Relaxed structures from a DFT study of interstitial O near the interface of SiO2 on Si0.75Ge0.25(001) strained to Si

They can include metastable forms and reference structures, such as a clean host or a free molecule. Learned potentials proposed many of the starting structures, and made any amorphous part.

A periodic cell (Ge40H12O139Si226, charge +1, net moment 1 μB), relaxed in HSE06:
417
Lattice="10.8886 10.8886 0 -10.8886 10.8886 0 0.5327 0.1803 30.2467" pbc="T T T"
O -8.066 8.2 0.17
O 2.828 8.193 0.178
O -2.549 2.712 0.279
O -2.553 13.6 0.271
Si 1.669 7.103 0.615
Si -6.946 9.322 0.635
Si 3.947 9.315 0.647
Si 4.42 15.013 0.638
Si 1.668 17.991 0.601
Si 1.285 1.283 0.73
Si -1.732 9.106 0.745
Si 1.291 12.158 0.719
Si -6.474 15.007 0.662
Si -1.737 19.996 0.749
Si -3.425 7.375 0.769
Si -3.628 12.454 0.774
Si 7.26 12.461 0.784
Si -1.435 14.667 0.846
Si -3.426 18.262 0.778
Si -1.437 3.784 0.854
Si 2.829 16.311 1.845
Si 2.825 5.42 1.863
Si -5.3 8.202 1.938
Si -2.567 5.522 1.978
Si 0.098 8.203 1.972
Si 5.591 8.198 1.954
Si -8.064 10.918 1.979
Si 2.828 10.917 1.981
Si -2.564 16.405 1.98
Si 0.097 19.088 1.966
Si -2.584 10.845 2.095
Si 8.302 10.847 2.1
Si -5.202 13.644 2.064
Si 5.682 13.655 2.057
Si 0.065 2.621 2.19
Si 0.066 13.497 2.178
Si -6.679 6.779 3.249
Si 1.515 4.074 3.325
Si 4.209 6.777 3.265
Si -9.416 9.543 3.339
Si 1.473 9.545 3.344
Si -6.676 12.285 3.323
Si 4.216 12.289 3.317
Si 1.519 14.958 3.305
Si -3.89 4.146 3.392
Si -1.186 6.803 3.371
Si -4.028 9.546 3.396
Si 6.862 9.548 3.405
Si -3.887 15.029 3.399
Si -1.184 17.691 3.371
Si -1.265 12.166 3.51
Si 9.622 12.17 3.511
Si -8.017 8.161 4.646
Si -2.592 8.178 4.697
Si 2.869 8.165 4.656
Si -8.012 13.639 4.711
Si 2.879 13.642 4.7
Ge -5.354 16.329 4.738
Ge 0.149 16.29 4.742
Ge 5.532 16.333 4.725
Si -2.589 19.068 4.703
Si -2.58 2.749 4.769
Ge 0.141 5.409 4.753
Ge 0.124 10.813 4.831
Ge -5.377 10.901 4.774
Ge 5.51 10.909 4.775
Si -2.575 13.632 4.773
Ge 0.125 21.703 4.826
Ge -3.949 6.827 6.123
Ge 1.53 6.825 6.125
Si -6.73 9.488 6.118
Si 4.156 9.499 6.122
Ge -9.374 12.271 6.139
Ge 1.521 12.275 6.13
Si -6.697 14.959 6.145
Si 4.195 14.963 6.132
Ge -3.944 17.719 6.133
Ge 1.539 17.706 6.116
Si -1.229 4.053 6.159
Si -1.281 9.464 6.171
Ge -3.958 12.281 6.163
Ge 6.927 12.292 6.163
Si -1.216 14.936 6.156
Si -1.276 20.36 6.173
Si 0.113 2.715 7.536
Si -2.595 5.414 7.497
Si 2.862 5.431 7.527
Si 0.102 8.142 7.519
Si -5.35 8.177 7.504
Si 5.536 8.188 7.506
Si -8.045 10.851 7.506
Si -2.599 10.86 7.529
Si 2.841 10.864 7.511
Si 8.289 10.874 7.525
Si -5.345 13.63 7.53
Si 0.129 13.601 7.535
Si 5.541 13.643 7.529
Si -2.58 16.3 7.493
Si 2.874 16.317 7.522
Si 0.113 19.029 7.506
Si -6.713 12.247 8.839
Si 4.173 12.268 8.839
Si -1.239 17.664 8.847
Si 1.498 4.053 8.868
Si -1.261 6.776 8.855
Si 4.192 6.826 8.878
Si -3.978 9.503 8.869
Si 1.468 9.507 8.857
Si 6.911 9.524 8.867
Si -1.242 12.232 8.877
Si 9.623 12.251 8.891
Si -3.932 14.949 8.862
Si 1.521 14.938 8.866
Si 6.941 14.964 8.877
Si 4.204 17.703 8.884
Si 1.479 20.38 8.856
Ge 0.082 5.379 10.24
Si -2.607 8.138 10.209
Si 2.826 8.188 10.241
Ge -5.38 10.876 10.233
Ge 5.509 10.904 10.23
Si -8.027 13.598 10.228
Si -2.581 13.598 10.239
Ge -5.322 16.31 10.233
Ge 0.121 16.279 10.231
Si -2.602 19.029 10.18
Si 2.847 19.066 10.246
Ge 0.099 21.729 10.249
Ge 0.106 10.845 10.281
Si 2.877 13.611 10.255
Si 8.278 13.62 10.269
Ge 5.568 16.318 10.276
Ge 1.469 6.786 11.622
Si -1.297 9.448 11.621
Si 4.135 9.568 11.63
Ge -9.377 12.233 11.642
Ge -3.979 12.254 11.631
Si -6.679 14.928 11.617
Si -1.216 14.907 11.634
Ge -3.924 17.696 11.642
Ge 1.523 17.652 11.643
Si -1.298 20.34 11.596
Si -1.267 4.044 11.686
Ge -3.929 6.818 11.694
Si -6.743 9.54 11.658
Ge 1.535 12.244 11.668
Ge 6.854 12.302 11.673
Si 4.208 14.944 11.673
Si 5.506 8.203 12.913
Si 8.199 10.798 12.917
Si 0.114 2.674 13.012
Si 2.862 5.388 12.959
Si 0.028 8.084 13.001
Si -5.349 8.233 12.994
Si -2.663 10.797 12.96
Si -5.348 13.619 13.042
Si 0.155 13.601 13.029
Si -2.568 16.25 12.989
Si 0.058 18.982 12.956
Si -2.579 5.407 13.094
Si -8.057 10.884 13.1
Si 2.854 10.883 13.126
Si 2.91 16.304 13.062
Si 5.508 13.66 13.156
Si 4.197 6.837 14.242
Si -1.27 12.154 14.205
Si 9.538 12.158 14.223
Si 1.524 4.035 14.324
Si 1.408 9.416 14.3
Si 6.812 9.514 14.331
Si 1.404 20.307 14.318
Si -4.016 9.528 14.416
Si -3.917 14.943 14.377
Si 1.56 14.933 14.409
Si -1.211 17.57 14.364
Si 4.25 17.769 14.363
Si -1.265 6.772 14.49
Si -6.668 12.28 14.455
Si 6.936 15.009 14.501
Si 4.168 12.295 14.564
Si 8.243 8.105 15.541
Si 10.617 10.527 15.492
Ge 5.723 5.67 15.621
Si 2.782 8.082 15.637
Si 0.006 10.752 15.573
Si -2.51 13.52 15.627
Si 8.315 13.497 15.691
Si 2.809 19.057 15.703
Si 2.975 2.877 15.789
Ge 0.173 5.334 15.78
Si -2.636 8.211 15.792
Ge 0.203 16.301 15.816
Ge -5.142 5.746 15.858
Ge -5.307 10.937 15.897
Ge 5.573 10.873 15.894
Si 3.018 13.859 15.969
O 9.438 9.379 16.189
O 1.043 11.79 16.3
O 0.275 0.289 16.86
Si -0.836 3.52 16.942
Si -0.849 14.509 16.939
O 2.152 2.094 16.994
Si 4.174 4.551 16.997
Si 3.925 9.545 17.019
Si 1.779 6.515 17.068
Si -6.926 9.63 17.09
Si -1.488 9.761 17.066
Si -3.573 12.093 17.134
Si 4.168 15.525 17.118
Si 1.784 17.517 17.128
Si 7.225 12.075 17.196
Si 0.779 12.911 17.44
Si 0.635 1.765 17.458
Ge -3.957 7.19 17.506
O 2.287 13.52 17.451
O 2.987 5.527 17.579
O -2.521 10.925 17.618
O 2.967 16.518 17.643
H 2.976 10.473 17.689
Ge 7.28 7.691 17.767
Si 8.826 9.51 17.829
H -7.876 10.547 17.771
O 8.313 11.036 17.901
O -5.868 14.843 18.241
H -1.277 3.924 18.29
H -1.344 14.89 18.274
O 1.088 7.192 18.373
O -0.897 8.959 18.367
O -3.977 13.023 18.418
O 6.648 12.997 18.392
O 4.948 14.994 18.442
O 1.121 18.217 18.443
Si -5.542 8.594 18.622
Si 5.288 8.664 18.638
O 0.285 12.151 18.773
O -0.831 19.973 18.771
O 0.528 1.509 19.028
Si -0.252 7.678 19.129
Si -4.55 14.399 19.055
Si 6.254 14.37 19.144
O -3.41 15.574 19.08
O -3.368 4.501 19.166
O -1.295 6.425 19.177
O -1.173 17.327 19.312
Si -2.875 6.047 19.391
O -4.939 9.896 19.438
Si -0.147 18.593 19.353
O 5.723 10.014 19.466
Si -2.78 17.031 19.468
O -6.109 7.58 19.786
O 4.79 7.571 19.753
Si 0.045 12.177 20.367
Si 0.09 1.295 20.547
O -5.056 14.121 20.547
O 0.193 8.176 20.598
O 5.837 14.011 20.643
O 9.368 12.036 20.764
O -1.536 12.126 20.754
O 0.318 19.012 20.836
Si -5.23 10.475 20.929
O -6.189 11.768 20.942
O 0.696 13.545 20.892
O -3.119 6.36 20.974
Si 5.602 10.444 21.026
O 0.716 10.817 20.952
O -10.13 10.797 21.075
O -3.034 17.254 21.055
O 3.25 3.01 21.221
O 4.651 11.719 21.216
O 0.606 2.605 21.295
O 3.265 13.909 21.293
Si -6.291 7.742 21.395
Si 4.587 7.668 21.368
Si -6.155 13.315 21.416
O 7.082 10.807 21.524
Si 0.061 9.465 21.566
O -3.828 10.936 21.554
Si 4.717 13.296 21.554
O 3.071 7.243 21.71
O 1.617 15.914 21.66
Si 0.123 20.354 21.739
O 1.597 4.963 21.804
O 4.939 9.19 21.81
O -5.963 9.29 21.762
O -1.524 9.725 21.79
Si -2.272 11.158 21.837
Si 1.782 14.292 21.817
O 3.087 18.2 21.758
O 9.415 9.703 21.925
Si 8.613 11.11 21.871
Si 1.849 3.355 21.975
O 5.567 6.668 22.151
O -5.3 6.793 22.235
Si -3.819 6.187 22.431
Si -3.833 17.028 22.454
Si 2.377 6.107 22.631
Si 2.37 17.01 22.583
O -3.879 4.635 22.905
O -5.641 13.478 22.941
O -3.85 15.471 22.896
O 0.783 9.186 22.968
O 5.224 13.523 23.067
O 0.82 20.119 23.165
O -2.113 11.803 23.297
O 8.688 11.85 23.29
O 1.488 13.77 23.31
O 3.546 5.312 23.411
O 3.515 16.181 23.371
O 1.825 2.801 23.48
O -3.075 7.028 23.595
O 1.426 6.783 23.733
O 1.388 17.623 23.698
O -3.219 17.9 23.665
Si -4.649 14.402 23.826
Si 6.241 14.478 23.884
H 1.938 14.166 24.061
H 2.241 3.28 24.201
Si 0.718 8.152 24.201
Si 0.677 18.95 24.269
O -0.863 18.596 24.482
O -0.795 7.81 24.571
O -3.657 13.435 24.642
Si -2.774 12.086 24.733
O 7.245 13.517 24.701
Si 8.094 12.14 24.754
Si 3.989 5.143 24.943
O -5.506 15.232 24.919
O 5.378 15.336 24.949
Si 3.935 16.049 24.915
Si -2.242 7.266 24.963
Si -2.305 18.139 24.979
O -3.688 10.811 25.168
O 7.182 10.865 25.203
O 1.446 8.793 25.469
O 2.766 15.113 25.55
O 2.802 4.252 25.603
O 4.135 6.588 25.617
O 4.02 17.498 25.601
O 9.355 12.362 25.736
O 1.309 19.438 25.651
O -2.12 5.851 25.754
O -1.553 12.341 25.755
O -2.19 16.74 25.794
O -2.903 8.393 25.925
O 8.004 8.437 25.923
O -5.423 8.828 25.966
O 5.477 8.856 26.001
H -8.109 10.58 26.035
Si -3.989 9.569 26.171
Si 6.91 9.603 26.191
H 2.929 10.691 26.217
O 0.782 2.724 26.411
O 0.77 13.597 26.392
Si -6.333 7.686 26.684
Si 4.584 7.693 26.707
Si -8.746 9.443 26.708
Si 2.203 9.512 26.698
Si 2.043 14.477 26.848
Si -0.71 2.263 26.873
Si 2.054 3.596 26.879
Si -0.719 13.14 26.875
O -1.514 3.634 27.214
Si -1.898 5.212 27.225
O -1.52 14.515 27.216
O 3.267 8.422 27.299
O -7.603 8.454 27.329
Si -1.917 16.089 27.251
O -7.76 13.529 27.604
O 3.126 13.534 27.58
O -3.967 10.205 27.666
O 6.947 10.216 27.692
O 5.312 15.048 27.672
O -5.599 15.079 27.688
O 1.639 4.805 27.849
O -5.483 6.841 27.783
O 5.43 6.873 27.829
O 1.115 9.983 27.801
O 1.626 15.687 27.819
O 1.134 20.894 27.84
O -0.693 6.048 27.943
O -0.703 16.929 27.944
O -3.272 5.384 28.047
O 5.363 12.349 28.003
O -5.505 12.37 27.998
O -0.534 1.206 28.095
O -0.524 12.092 28.101
O -3.275 16.248 28.102
Si -6.311 13.739 28.278
Si 4.571 13.729 28.266
Si 6.039 16.345 28.339
Si -4.854 16.358 28.376
Si -4.731 11.146 28.735
Si 0.585 5.552 28.809
Si 0.139 10.784 28.807
Si 11.018 10.798 28.822
Si 6.157 11.146 28.751
Si 0.586 16.433 28.796
O -0.964 9.756 29.415
O 9.916 9.762 29.419
O 1.389 6.749 29.534
O 1.395 17.63 29.516
H -3.168 7.312 29.583
O -5.782 10.226 29.555
O 5.115 10.211 29.564
H -3.177 18.206 29.593
O -3.66 11.839 29.716
O 7.217 11.856 29.727
O 4.403 14.04 29.847
O 0.027 4.483 29.872
O -6.475 14.035 29.861
O 0.033 15.367 29.866
O 5.795 16.257 29.945
H 2.373 2.382 29.983
H 2.376 13.267 29.98
O -5.107 16.264 29.978
O 0.943 11.245 30.126
O -9.982 11.273 30.151

A periodic cell (Ge40H12O139Si226), relaxed in HSE06:
417
Lattice="10.8886 10.8886 0 -10.8886 10.8886 0 0.5327 0.1803 30.2467" pbc="T T T"
O -8.068 8.194 0.173
O 2.823 8.187 0.18
O -2.553 2.705 0.278
O -2.553 13.592 0.273
Si 1.666 7.094 0.618
Si -6.949 9.318 0.639
Si 3.944 9.308 0.65
Si 4.417 15.012 0.643
Si 1.667 17.985 0.607
Si 1.278 1.277 0.734
Si -1.735 9.102 0.743
Si 1.291 12.15 0.72
Si -6.481 15.001 0.665
Si -1.743 19.99 0.749
Si -3.428 7.371 0.767
Si -3.631 12.45 0.778
Si 7.255 12.456 0.786
Si -1.433 14.658 0.849
Si -3.43 18.254 0.779
Si -1.44 3.777 0.853
Si 2.82 5.413 1.869
Si -5.303 8.195 1.939
Si 2.826 16.305 1.85
Si -2.571 5.515 1.975
Si 0.092 8.195 1.974
Si 5.587 8.19 1.955
Si -8.071 10.911 1.981
Si 2.826 10.909 1.985
Si -2.565 16.397 1.979
Si 0.091 19.082 1.966
Si -2.589 10.837 2.098
Si 8.296 10.84 2.101
Si -5.208 13.638 2.066
Si 5.677 13.648 2.058
Si 0.061 2.617 2.193
Si 0.065 13.487 2.181
Si 1.509 4.067 3.332
Si -6.684 6.774 3.25
Si 4.206 6.77 3.268
Si -9.422 9.535 3.341
Si 1.47 9.537 3.345
Si -6.682 12.276 3.326
Si 4.213 12.282 3.321
Si 1.516 14.95 3.31
Si -3.893 4.138 3.391
Si -1.194 6.794 3.373
Si -4.033 9.536 3.399
Si 6.858 9.541 3.408
Si -3.89 15.022 3.399
Si -1.188 17.684 3.373
Si -1.268 12.158 3.511
Si 9.617 12.162 3.511
Si -8.024 8.152 4.647
Si -2.605 8.161 4.703
Si 2.865 8.158 4.658
Si -8.02 13.627 4.716
Si 2.876 13.635 4.705
Ge -5.356 16.321 4.74
Ge 0.146 16.283 4.745
Ge 5.527 16.323 4.72
Si -2.593 19.06 4.707
Si -2.586 2.739 4.769
Ge 0.132 5.399 4.758
Ge 0.122 10.805 4.831
Ge -5.385 10.89 4.777
Ge 5.507 10.902 4.78
Si -2.579 13.624 4.773
Ge 0.118 21.693 4.827
Ge -3.965 6.807 6.132
Ge 1.525 6.817 6.125
Si -6.74 9.475 6.122
Si 4.152 9.492 6.125
Ge -9.384 12.258 6.145
Ge 1.518 12.267 6.133
Si -6.702 14.949 6.143
Si 4.195 14.958 6.134
Ge -3.948 17.711 6.137
Ge 1.534 17.7 6.121
Si -1.239 4.039 6.163
Si -1.287 9.453 6.162
Ge -3.963 12.272 6.162
Ge 6.925 12.284 6.169
Si -1.221 14.929 6.158
Si -1.281 20.352 6.178
Si 0.099 2.697 7.542
Si -2.611 5.391 7.505
Si 2.856 5.421 7.524
Si 0.091 8.135 7.512
Si -5.368 8.157 7.512
Si 5.532 8.181 7.51
Si -8.059 10.832 7.512
Si -2.601 10.846 7.52
Si 2.841 10.858 7.516
Si 8.285 10.863 7.533
Si -5.352 13.619 7.528
Si 0.126 13.594 7.538
Si 5.54 13.64 7.532
Si -2.584 16.291 7.497
Si 2.875 16.311 7.524
Si 0.106 19.02 7.514
Si -1.276 6.767 8.841
Si 1.456 9.502 8.849
Si -6.72 12.23 8.829
Si 4.177 12.267 8.842
Si 1.488 4.041 8.859
Si 4.185 6.815 8.876
Si -3.98 9.483 8.854
Si 6.908 9.513 8.873
Si -1.25 12.219 8.872
Si 9.616 12.233 8.911
Si -3.94 14.94 8.86
Si 1.525 14.932 8.863
Si 6.938 14.938 8.905
Si -1.246 17.657 8.854
Si 4.183 17.694 8.911
Si 1.467 20.366 8.875
Ge 0.059 5.369 10.218
Si -2.61 8.128 10.205
Si 2.811 8.181 10.225
Ge -5.383 10.846 10.207
Ge 5.517 10.908 10.232
Si -8.04 13.578 10.212
Si -2.594 13.578 10.231
Ge -5.327 16.301 10.235
Ge 0.126 16.27 10.225
Si -2.61 19.018 10.192
Ge 0.106 10.845 10.281
Si 2.883 13.612 10.258
Si 8.268 13.582 10.31
Ge 5.566 16.31 10.29
Si 2.81 19.047 10.287
Ge 0.085 21.708 10.277
Ge 1.442 6.776 11.589
Si -1.3 9.445 11.613
Si 4.116 9.576 11.597
Ge -9.377 12.225 11.646
Ge -3.999 12.222 11.609
Si -6.696 14.905 11.595
Si -1.212 14.887 11.604
Si -1.312 20.316 11.629
Si -1.263 4.036 11.687
Ge -3.924 6.813 11.703
Si -6.739 9.533 11.652
Ge 1.538 12.249 11.668
Ge 6.87 12.236 11.741
Si 4.212 14.936 11.69
Ge 1.462 17.644 11.7
Ge -3.934 17.684 11.652
Si 2.816 5.365 12.908
Si 5.478 8.227 12.881
Si -2.666 10.792 12.95
Si 0.11 2.666 13.015
Si 0.034 8.088 12.988
Si -5.349 8.23 12.997
Si 8.198 10.713 13.019
Si -5.385 13.562 13.01
Si 0.157 13.607 13.025
Si -2.547 16.216 12.963
Si -0.032 18.946 13.043
Si -2.566 5.404 13.101
Si -8.05 10.868 13.094
Si 2.866 10.894 13.117
Si 2.904 16.298 13.074
Si 5.521 13.65 13.172
Si 4.141 6.824 14.135
Si 9.571 12.138 14.237
Si -1.269 12.153 14.19
Si 1.526 4.029 14.326
Si 1.418 9.428 14.28
Si -3.935 14.879 14.275
Si 1.41 20.293 14.28
Si 6.802 9.379 14.422
Si -4.019 9.534 14.416
Si 1.545 14.945 14.426
Si 4.254 17.763 14.37
Si -1.249 6.783 14.488
Si -6.7 12.279 14.487
Si 6.963 14.997 14.514
Si -1.369 17.567 14.478
Si 4.185 12.287 14.58
Ge 5.822 5.747 15.401
Si 10.771 10.61 15.516
Si 7.539 7.43 15.603
Si 2.814 8.104 15.596
Si 0.01 10.753 15.556
Si -2.515 13.526 15.596
Si 8.365 13.496 15.701
Si 2.807 19.061 15.691
Si 3.064 3.006 15.821
Ge 0.208 5.363 15.777
Si -2.632 8.219 15.785
Ge 0.175 16.322 15.826
Ge -5.132 5.734 15.856
Ge -5.301 10.948 15.906
Ge 5.609 10.865 15.901
Si 3.017 13.858 15.972
O 9.745 9.574 16.291
O 1.045 11.784 16.296
O -10.142 11.429 16.607
Si -0.793 3.558 16.948
Si 4.328 4.715 16.926
Si -0.853 14.506 16.926
Si 1.831 6.56 17.041
Si 3.97 9.528 17.016
Si -6.92 9.627 17.085
Si -1.484 9.772 17.054
Si -3.556 12.118 17.128
Si 4.171 15.524 17.122
Si 1.783 17.53 17.133
O 2.312 2.463 17.207
Si 7.277 12.072 17.206
Si 0.774 12.909 17.43
Si 0.798 1.912 17.456
O 3.11 5.646 17.526
Ge -3.947 7.188 17.496
O 2.282 13.519 17.453
O -2.506 10.945 17.615
O 2.97 16.522 17.635
H 2.986 10.422 17.686
Si 8.996 9.569 17.751
H -7.852 10.549 17.785
Ge 7.409 7.856 17.943
O 8.366 11.065 17.924
O -5.724 15 18.171
H -1.246 3.963 18.293
O -0.879 8.966 18.348
H -1.361 14.862 18.264
O 1.115 7.197 18.358
O 6.665 13.011 18.379
O -3.93 13.083 18.404
O 4.953 15.002 18.452
O 1.169 18.249 18.461
Si -5.526 8.598 18.61
Si 5.33 8.696 18.677
O 0.288 12.154 18.772
O -0.755 20.046 18.843
O 0.507 1.419 18.955
Si -4.471 14.478 19.035
Si -0.228 7.686 19.108
Si 6.267 14.372 19.14
O -3.315 15.63 19.132
O -3.36 4.512 19.177
O -1.278 6.439 19.175
Si -2.859 6.057 19.383
O -4.917 9.906 19.42
O -1.1 17.378 19.38
Si -0.085 18.657 19.384
O 5.633 10.091 19.493
Si -2.712 17.102 19.532
O -6.078 7.592 19.791
O 4.789 7.612 19.786
Si 0.057 12.195 20.364
Si 0.111 1.317 20.499
O -5.045 14.179 20.501
O 0.215 8.193 20.578
O 5.855 13.999 20.642
O 9.395 12.078 20.765
O -1.522 12.152 20.763
Si -5.218 10.505 20.899
O -6.163 11.808 20.888
O 0.712 13.565 20.882
O 0.402 19.063 20.872
O -3.102 6.379 20.969
O 0.724 10.837 20.959
Si 5.605 10.476 21.061
O -10.095 10.861 21.113
O -2.966 17.281 21.13
O 0.643 2.676 21.15
O 3.277 3.055 21.197
O 4.65 11.736 21.318
O 3.28 13.942 21.281
Si 4.616 7.695 21.397
Si -6.268 7.774 21.394
Si -6.128 13.354 21.369
Si 0.066 9.476 21.549
O 7.108 10.834 21.496
O -3.82 10.963 21.539
Si 4.726 13.325 21.571
O -5.96 9.332 21.743
O 1.632 15.941 21.656
O 1.62 5.016 21.757
O 3.095 7.297 21.758
O -1.522 9.734 21.76
Si -2.264 11.169 21.826
Si 1.796 14.318 21.804
O 3.115 18.224 21.763
Si 0.161 20.405 21.757
Si 1.856 3.404 21.903
O 5 9.202 21.864
O 9.449 9.743 21.928
Si 8.634 11.141 21.855
O 5.583 6.662 22.157
O -5.269 6.844 22.252
Si -3.793 6.22 22.429
Si -3.815 17.044 22.486
Si 2.387 6.136 22.628
Si 2.383 17.039 22.578
O -3.86 4.671 22.916
O -5.613 13.491 22.897
O -3.827 15.485 22.927
O 0.768 9.19 22.961
O 5.214 13.593 23.083
O 0.829 20.17 23.202
O -2.106 11.788 23.299
O 8.677 11.879 23.282
O 1.503 13.793 23.298
O 1.765 2.837 23.404
O 3.538 5.314 23.408
O 3.522 16.209 23.376
O -3.03 7.055 23.588
O 1.418 6.788 23.732
O 1.396 17.656 23.686
O -3.242 17.921 23.716
Si -4.643 14.401 23.818
Si 6.252 14.523 23.896
H 1.962 14.186 24.045
H 2.185 3.29 24.139
Si 0.729 8.167 24.201
Si 0.68 18.973 24.274
O -0.859 18.606 24.482
O -0.772 7.833 24.625
O -3.662 13.424 24.637
Si -2.773 12.081 24.73
Si 8.084 12.155 24.746
O 7.241 13.538 24.707
Si 3.98 5.13 24.936
O -5.523 15.206 24.912
Si 3.938 16.071 24.92
Si -2.225 7.278 24.973
O 5.398 15.39 24.963
Si -2.296 18.159 25.001
O -3.686 10.807 25.172
O 7.173 10.877 25.197
O 1.491 8.822 25.444
O 2.78 15.115 25.548
O 2.786 4.242 25.589
O 4.138 6.571 25.621
O 3.996 17.516 25.618
O 9.342 12.365 25.736
O 1.308 19.43 25.671
O -2.116 5.855 25.754
O -1.554 12.343 25.755
O -2.177 16.757 25.815
O -2.906 8.391 25.938
O 8.028 8.463 25.948
O -5.425 8.831 25.972
O 5.491 8.842 25.992
H -8.121 10.585 26.036
Si -3.99 9.57 26.177
Si 6.912 9.613 26.189
H 2.955 10.707 26.254
O 0.775 2.713 26.404
O 0.773 13.598 26.378
Si -6.339 7.696 26.697
Si 4.593 7.683 26.7
Si -8.751 9.449 26.718
Si 2.222 9.518 26.699
Si 2.044 14.48 26.839
Si -0.719 2.261 26.871
Si 2.046 3.59 26.869
Si -0.714 13.14 26.87
O -1.515 3.637 27.214
Si -1.901 5.214 27.226
O -1.51 14.516 27.217
O 3.279 8.418 27.295
O -7.6 8.475 27.347
Si -1.915 16.089 27.263
O -7.766 13.527 27.598
O 3.118 13.538 27.582
O -3.97 10.206 27.671
O 6.934 10.226 27.689
O 5.304 15.05 27.675
O -5.606 15.075 27.688
O 1.628 4.799 27.838
O -5.488 6.844 27.79
O 5.438 6.867 27.827
O 1.115 9.968 27.794
O 1.617 15.69 27.807
O 1.13 20.903 27.848
O -3.279 5.384 28.042
O -0.699 6.048 27.95
O -5.514 12.367 28.001
O 5.351 12.351 28.008
O -0.71 16.929 27.97
O -0.512 12.088 28.093
O 10.343 12.094 28.095
O -3.278 16.23 28.109
Si -6.32 13.737 28.277
Si 4.562 13.733 28.27
Si 6.034 16.346 28.341
Si -4.856 16.35 28.378
Si -4.737 11.146 28.74
Si 0.582 5.544 28.809
Si 0.145 10.777 28.802
Si 11.006 10.8 28.827
Si 6.146 11.148 28.754
Si 0.587 16.426 28.803
O -0.963 9.755 29.412
O 9.906 9.758 29.417
O 1.391 6.737 29.534
O 1.401 17.62 29.52
H -3.173 7.31 29.581
O -5.786 10.223 29.559
O 5.107 10.208 29.565
H -3.183 18.2 29.593
O -3.665 11.84 29.717
O 7.209 11.855 29.728
O 4.393 14.045 29.849
O 0.026 4.472 29.869
O -6.486 14.033 29.86
O 0.044 15.35 29.869
O 5.795 16.254 29.948
H 2.368 2.369 29.981
H 2.376 13.261 29.984
O -5.114 16.258 29.979
O 0.951 11.237 30.118
O -10.001 11.274 30.158
